Crystal  Symmetry  Case  Theory  Remark  Result  observed
tetragonal Mg3Pt4Zn  #139  neutral antisite Mg on the Zn sublattice (Mg_Zn), simulation box of 32 atoms  DFT-HSE06  -  density of states within about 0.4 eV of the Fermi level 0.200 states/eV per atom  -
tetragonal Cs2AgCl7(010) surface  #139  film thickness 7.6 Å  PBEsol+D3(BJ)  -  electron affinity 5.88 eV  -
monoclinic BaH2O7Cl2  #15  -  DFT-PBEsol  -  formation energy -0.95 eV per atom  formation enthalpy -1066 kJ/mol (298.15 K)
monoclinic SrCa5Ga4P8  #5  -  DFT-HSE06  -  theoretical band gap 1.69 eV  -
tetragonal Nb5Mo4Co(110) surface  #123  film thickness 4.5 Å  DFT-r2SCAN  doubtful  density of states within about 0.2 eV of the Fermi level 1.273 states/eV per atom  -
tetragonal LaCu2SnSb(110) surface  #129  film thickness 6.6 Å  DFT-r2SCAN  -  theoretical band gap 0.00 eV  -
hexagonal Zr3TiWSi3  #188  neutral Zr interstitial (Zr_i), simulation box of 32 atoms  DFT-HSE06  -  density of states within about 0.4 eV of the Fermi level 0.394 states/eV per atom  -
rhombohedral BeZn3S2Se2(11-20) surface  #160  film thickness 3.8 Å  DFT-HSE06  -  electron affinity 2.77 eV  -
AgAlTe2  I-42d  Fe substituting for Al, 25% Fe  TM  -  net spin moment of the cell 5 μB; largest spin moment on one atom 3.456 μB  -
tetragonal Zr2PdAl2  #127  -  SevenNet-l3i5 (machine-learned potential)  doubtful: the cell is unstable against strain in DFT  elastic constant C44 55.08 GPa; Poisson's ratio (Hill average) 0.328; longitudinal speed of sound in a polycrystal 5.180 km/s; transverse speed of sound in a polycrystal 2.622 km/s; elastic Debye temperature 328.3 K  -
rhombohedral CaTlTeI  #160  -  r²SCAN+rVV10  -  lattice constant a 4.510 Å; lattice constant c 25.33 Å; density 5.572 g/cm³; mean distance to the nearest neighbour 3.178 Å; mean spacing of the layers 8.442 Å  -
tetragonal Hf4CuGa  #124  neutral B interstitial (B_i), simulation box of 24 atoms  DFT-HSE06  -  density of states within about 0.4 eV of the Fermi level 0.709 states/eV per atom  -
hexagonal CaMgAl(10-10) surface  #189  film thickness 6.8 Å  HSE03  -  work function 2.92 eV  -
cubic AgAl7  #225  Ag-site Li (Li_Ag), sublattice concentration 1/4  r²SCAN+SOC  -  substitution energy -0.37 eV  -
monoclinic InWO4F  #12  O-site N (N_O) (site 1 of 3), sublattice concentration 1/16  r²SCAN+D3(BJ)  -  theoretical widest gap near the Fermi level 2.985 eV; theoretical gap between filled and empty levels 1.127 eV  -
Sr2ZnPBi  Cmc21  -  DFT-HSE06  -  formation energy -0.91 eV per atom  -
tetragonal MgScPd6  #123  neutral antisite Mg on the Pd sublattice (Mg_Pd) (next to 8 Pd and 4 Sc), simulation box of 32 atoms  r²SCAN+rVV10  -  density of states within about 0.4 eV of the Fermi level 0.658 states/eV per atom  -
rhombohedral CdInPS(11-20) surface  #160  film thickness 6.2 Å  DFT-HSE06  -  ionization potential 6.02 eV  -
trigonal Ti2CoNi2Si4(11-20) surface  #156  film thickness 5.8 Å  r²SCAN+rVV10  -  work function 4.48 eV  -
trigonal HgSb2  #164  neutral O interstitial (O_i), Sb-rich limit, 27-atom supercell  BEEF-vdW  doubtful: it includes the strain energy of another functional's geometry  formation energy -1.02 eV  -
tetragonal Ru2ZnAl3(101) surface  #123  film thickness 11.7 Å  HISS+SOC  -  density of states within about 0.2 eV of the Fermi level 0.171 states/eV per atom  -
tetragonal V5S4  #87  vanadium-site Ru (Ru_V) (7-fold site), Ru doping level: 20%  PBEsol+DMFT  -  largest lasting moment of a d shell in the paramagnet 0.317 μB; largest instantaneous moment of a d shell 1.891 μB  -
trigonal Ag5Ge2O6  #162  -  DFT-PBEsol  -  density of states within about 0.4 eV of the Fermi level 0.136 states/eV per atom  -
orthorhombic LaAuS2  #51  -  MS1  doubtful: it includes the strain energy of another functional's geometry  formation energy -1.39 eV per atom  -